Simulation summary

ZnPt$_{4}$Fe (101) [P4/mmm, #123], 10.6 Å thick film; DFT (PBEsol); work function 5.0 eV
Ti3Au5 [P4/mmm], (110) surface, 9.6 Å film; DFT (PBEsol); work function 4.7 eV
WTa$_{2}$C$_{3}$ (001) [I4/mmm, #139], 13.2 Å thick film; HSE06 hybrid DFT (remark: doubtful); work function 3.8 eV
CsIrS2 [P6_3/mmc, no. 194], (11-20) slab, thickness t = 5.6 Å; DFT (PBEsol); work function 3.0 eV
Cu$_{2}$Au$_{3}$, slab model of the (001) surface, ~13 Å thick ({111} of the parent tetragonal lattice), outermost Au replaced by Zn; vdW-DF3-opt2; work function 4.8 eV
Ti$_{3}$CN$_{2}$ (010) [Cmcm, #63], 12.7 Å thick film; DFT-LDA; work function 3.8 eV
Ba2Sr7 [P-3m1], (10-11) surface, 10.5 Å film; DFT (PBEsol); work function 2.5 eV
AuPt$_{2}$Fe (11$\bar{2}$0) [R$\bar{3}$m, #166], 5.5 Å thick film; HSE12s; work function 4.9 eV
YbCuAs2 [P4/nmm], (100) surface, 5.8 Å film; r²SCAN+SOC; work function 4.5 eV
CuNiCo (100) [P4/nmm, #129], 6.2 Å thick film; r2SCAN meta-GGA; work function 4.5 eV
Al$_{2}$MnCr (110) [P4mm, #99], 8.2 Å thick film; optB86b-vdW; work function 4.7 eV
FeNb$_{5}$ (100) [Cmmm, #65], 6.8 Å thick film; r2SCAN meta-GGA (remark: doubtful); work function 4.6 eV
InCu$_{2}$Ba (11$\bar{2}$0) [R$\bar{3}$m, #166], 6.7 Å thick film; HSE06 hybrid DFT; work function 3.1 eV
NpCu2Ge2 [I4/mmm], (100) surface, 8.0 Å film; r2SCAN meta-GGA; work function 4.1 eV
Pd$_{4}$Pt$_{5}$Ru (110) [P4/mmm, #123], 7.7 Å thick film; r²SCAN+SOC; work function 5.3 eV
ZnHfMg (100) [P4/nmm, #129], 9.6 Å thick film; optB88-vdW; work function 3.7 eV
hcp gold (11$\bar{2}$0) [P6$_{3}$/mmc, #194], 4.3 Å thick film; HSE03 (remark: doubtful); work function 5.2 eV; vs measured: Au (Fm-3m): work function = 5.1 eV (photoelectric)
MoZrGe (100) [Pnma, #62], 14.0 Å thick film; HSE06 hybrid DFT; work function 2.9 eV
TiHf$_{2}$Te$_{6}$ [C2/m, #12], 2D sheet, 2-layer; HSE06+D3(BJ); work function 4.8 eV
Ga$_{2}$AuPt, slab model of the (110) surface, ca. 9 Å thick, in the ordered crystal's own setting, outermost Ga sites occupied by Al; DFT (PBEsol); work function 4.2 eV
GaZnAg$_{2}$Ca$_{4}$ (11$\bar{2}$0) [R$\bar{3}$m, #166], 7.7 Å thick film; HSE06 hybrid DFT; work function 3.2 eV
Bi$_{2}$InPd$_{6}$ (10$\bar{1}$0) [P$\bar{6}$2m, #189], 19.5 Å thick film; r2SCAN meta-GGA; work function 4.3 eV
Zr5In [Cmmm], (100) surface, 8.8 Å film; DFT (PBEsol); work function 3.9 eV
FeWV$_{2}$ (110) [Fm$\bar{3}$m, #225], 8.3 Å thick film; SG4; work function 4.7 eV
RuCr$_{4}$ (100) [I4/m, #87], 6.4 Å thick film; HSE06 hybrid DFT; work function 4.4 eV
SnPt$_{4}$Sc$_{5}$ (110) [P4/mmm, #123], 9.2 Å thick film; r2SCAN meta-GGA; work function 3.7 eV
AlCuIrRu (110) [P4mm, #99], 8.1 Å thick film; r2SCAN meta-GGA; work function 4.9 eV
YAu4Zn3 [R-3m], (10-10) surface, 6.4 Å film; r2SCAN meta-GGA; work function 4.2 eV
Al$_{5}$PdY$_{3}$ (10$\bar{1}$0) [P$\bar{6}$2m, #189], 12.1 Å thick film; SOGGA; work function 3.3 eV
NiPd$_{5}$ (101) [P4/mmm, #123], 7.9 Å thick film; DFT (PBEsol); work function 4.9 eV
Ag$_{3}$La$_{5}$ (110) [P4/mmm, #123], 13.3 Å thick film; vdW-DF2; work function 2.4 eV
GaMn$_{3}$Hf$_{2}$ (10$\bar{1}$0) [P6$_{3}$/mmc, #194], 4.2 Å thick film; HSEsol; work function 4.2 eV